amorphous Si28B24N54C8H10 cell representing SiBCN with 8 at.% H, reaction B-N + HF → B-F + H-N of one molecule with one B-N bond, avg. over 3 typical bond sites by r2SCAN on r2SCAN+rVV10 geometries (remark: the same calculation in r2SCAN+rVV10 missed its lab check on reaction energies; the glass is a bond-switching model; this glass's gap and easiest reactions may be those of defects; many such bonds gave no path; at some sites the attacked bond doesn't fully break) → ΔE_r with respect to the isolated gas molecule and the empty glass host (exothermic if < 0) -0.53 eV
step in which adsorbed AlH3 and adsorbed NiCl2 react to give adsorbed AlH3Cl and adsorbed NiCl on Al/Ni-terminated NiAl(110) by rev-vdW-DF2 (remark: this method puts whole depositions too far uphill) → ΔE_r (each adsorbed species calculated separately) -0.43 eV
reaction tmeda* → CH3N(CH2)CH2CH2N(CH3)CH3* + H* on Al/Co-terminated CoAl(110), tmeda: tetramethylethylenediamine by r2SCAN+rVV10//rev-vdW-DF2 (remark: not checked against measurements; the slab's lower magnetic state isn't used) → ΔE_r (each adsorbed species calculated separately) -0.71 eV
elementary step CO_ads → C_ads + O_ads at the Al-terminated RuAl(100) surface by r2SCAN+rVV10//rev-vdW-DF2 (remark: not checked against measurements) → ΔE_r (each adsorbed species calculated separately) -0.29 eV
GeO2 glass, reaction Ge-O + HF → Ge-F + H-O of one molecule with one Ge-O bond, min. found across such bonds by r2SCAN on r2SCAN+rVV10 geometries (remark: the same calculation in r2SCAN+rVV10 missed its lab check on reaction energies; a learned potential made the glass) → ΔE_r with respect to the isolated gas molecule and the empty glass host (exothermic if < 0) -0.86 eV
model native oxide of Cu: Cu2O(100), bridging OH coverage 5.6 per nm², reaction O-[C6H11]* + HfCl4 → O-HfCl3* + [C6H11]Cl at a full inhibitor layer of 3-hexyne (bound by hexyne + H* → C6H11*; 2.8 per nm²), less one molecule per cell,, 1.43 nm² of surface per supercell by r2SCAN+rVV10 (remark: not checked against measurements; a surface atom is drawn up, over an unknown barrier; other bonds change too) → ΔE, separated reactants → separated products 1.56 eV
reaction TiF4* + SiI3* → TiF3* + SiFI3* on Si-terminated C49-TiSi2(021) (axes a < c < b) by optB88-vdW//rev-vdW-DF2 (remark: this method puts whole depositions too far uphill; the surface itself rearranges; an adsorbate has partly split) → ΔE_r (each adsorbed species calculated separately) -0.05 eV
C-H bond scission in adsorbed CH to give C* + H* on Al/Rh-terminated RhAl(110) by RPBE//rev-vdW-DF2 (remark: not checked against measurements) → ΔE_r (each adsorbed species calculated separately) 0.75 eV
dissociation of adsorbed cyclo[CCH(O)CH2CH2CCHCH2CH2] into cyclo[CCH(O)CH2CH2CCHCH2CH]* and H* on Ir(111) by RPBE//rev-vdW-DF2 (remark: not checked against measurements) → ΔE_r (each adsorbed species calculated separately) -0.55 eV
clean TiN(100) surface, reaction iPrOH → C3H7O* + H* (by C-H scission, on the surface's metal atoms; iPrOH = isopropanol), 1.16 nm² of surface per supercell by r2SCAN+rVV10 (remark: not checked against measurements) → E(adsorbed products) − E(separated reactants), with the surface annealed -0.39 eV
elementary step SiBrI2* + * → SiI2* + Br* on tetragonal MoSi2(112) with Si termination by r2SCAN+rVV10//rev-vdW-DF2 (remark: not checked against measurements; a pose with a barely broken bond is lower) → ΔE_r (each adsorbed species calculated separately) -0.48 eV
CH3NC(CH3)(O)NCH3(ads) → CH3NC(CH3)O(ads) + CH3N(ads) on Ru(10-11) by rev-vdW-DF2 (remark: not checked against measurements) → ΔE_r (each adsorbed species calculated separately) -1.37 eV
hydroxylated m-ZrO2(-111) slab carrying 4.5 bridging OH per nm², reaction O-H* + MoOF4 → O-MoOF3* + HF, 1.33 nm² of surface per supercell by r2SCAN+rVV10 (remark: not checked against measurements) → reaction energy from the separated reactants to the adsorbed products -3.18 eV
splitting of surface-bound SiH2Cl2 into surface-bound SiH2Cl and Cl on the Co/Si-terminated (100) face of CoSi already carrying 20.5 adsorbed cobalt atoms per square nanometer, slab area 1.17 × 10⁻¹⁴ cm² per cell by rev-vdW-DF2 (remark: not checked against measurements; it may split as it lands; an adsorbed state may be short-lived) → ΔE_r (each adsorbed species calculated separately) -2.38 eV
acetylacetonate transfer from adsorbed Zn(acac) to the Ni(111) surface to leave a bare Zn adatom, acac: acetylacetonate by optB88-vdW//rev-vdW-DF2 (remark: this method puts whole depositions too far uphill) → ΔE_r (each adsorbed species calculated separately) 0.18 eV
amorphous TiO2 with 4.1 OH per nm², reaction [C6H6N]* + MoO2Cl2 → Cl* + [C6H6N]MoO2Cl at a full inhibitor layer of aniline (bound by aniline + OH* → C6H6N* + H2O; 2.7 per nm²), less one molecule per cell,, 1.46 nm² cell by r2SCAN+rVV10 (remark: not checked against measurements; one patch of a glass that a learned potential made) → reaction energy from the separated reactants to the adsorbed products -1.29 eV
amorphous SiO2 with 4.1 OH per nm², reaction O-H* + Mo(NMe2)4 → O-Mo(NMe2)3* + HNMe2 (Mo(NMe2)4 = tetrakis(dimethylamido)molybdenum) at a full inhibitor layer of acetic acid (bound by AcOH + OH* → C2H3O2* + H2O; 3.4 per nm²), less one molecule per cell,, 1.45 nm² cell by r2SCAN+rVV10 (remark: not checked against measurements; one patch of a glass that a learned potential made; the slab has a lower form) → reaction energy from the separated reactants to the adsorbed products -1.46 eV, ΔE, separated reactants → separated products -0.49 eV
OH-terminated amorphous HfO2 (6.7 OH nm⁻²), reaction O-[C6H11]* + Hf(NMe2)4 → O-Hf(NMe2)3* + [C6H11]NMe2 (Hf(NMe2)4 = tetrakis(dimethylamido)hafnium) at a full inhibitor layer of 3-hexyne (bound by hexyne + H* → C6H11*; 2.5 per nm²), less one molecule per cell,, 1.19 nm² of surface per supercell by optB88-vdW//r2SCAN+rVV10 (remark: not checked against measurements; one patch of a glass that a learned potential made; the separated products may be too high) → ΔE, separated reactants → separated products -1.09 eV
reaction Mo(N(CH3)2)(NH)* → Mo(N(CH3)2)N* + H* on Mo/N-terminated β-Mo2N(001) by r2SCAN+rVV10//rev-vdW-DF2 (remark: this method puts whole depositions too far uphill) → ΔE_r (each adsorbed species calculated separately) 0.18 eV
the reaction CH3NH* → CH3* + NH* on Si-terminated Mo5Si3(110) by r2SCAN+rVV10//rev-vdW-DF2 (remark: not checked against measurements) → ΔE_r (each adsorbed species calculated separately) -0.49 eV
Si(100)-(2×1):H with one H on each dimer atom, etch step (*Si)2SiF2 → the surface without it + SiF2(g) (SiF2 leaving; once the site has reacted with 1 HF), periodic surface cell, 1.18 nm² in area by HSE06-D3(BJ)//r2SCAN+rVV10 (remark: r2SCAN+rVV10 missed its lab check on desorption) → overall reaction energy to the desorbed products 3.59 eV
CHCHCHCHCCH* fragmentation step giving CHCHCHCCH* + CH* on a θ-CuAl2(001) slab terminated by Al by r2SCAN+rVV10//rev-vdW-DF2 (remark: not checked against measurements) → ΔE_r (each adsorbed species calculated separately) -0.07 eV
CH3CH2CH3_ads → CH3CH2CH2_ads + H_ads on silicon-terminated CoSi2(111) by rev-vdW-DF2 (remark: not checked against measurements) → ΔE_r (each adsorbed species calculated separately) -0.09 eV
Cu(111) (clean surface), reaction [C5H4N]* + HfCl4 → Cl* + [C5H4N]HfCl3* at a full inhibitor layer of pyridine (bound by pyridine → C5H4N* + ½ H2; 4.7 per nm²), less one molecule per cell,, 1.48 nm² of surface per supercell by rev-vdW-DF2//r2SCAN+rVV10 (remark: not checked against measurements) → reaction energy from the separated reactants to the adsorbed products 0.22 eV